Computed values

crystal, system, theory, remark, ¹¹⁵In quadrupolar coupling constant C_Q [MHz]
"InGaZnO4 (amorphous, low density, 4.75 g/cm³)", "In atom (bonded to 5 O; to 4 O without the defect; 3.82 Å from the defect) at interstitial H (charge -1; as H on metal; nearest metals Ga at 1.6 Å, Ga at 2.0 Å, Ga at 2.8 Å, Zn at 3.3 Å and In at 3.4 Å)", LAK on r2SCAN geometries, "such values missed their lab check, which had only other elements; a learned potential made the glass; usually not the lowest form at this charge", 254